Calculations on gaseous Cr(CO)5(PF3)⁺ (doublet, cation of: pentacarbonyl(trifluorophosphine)chromium) with ωB97X-D3(BJ) yield a Cr(center)–C(ligand) distance of 1.984 Å, an internuclear separation R(Cr–P) of 2.301 Å, a narrowest C–Cr–C angle of 86 degrees, a largest ∠C–Cr–C of 179 degrees, a smallest carbon–chromium–phosphorus angle of 87 degrees and a widest C–Cr–P angle of 178 degrees.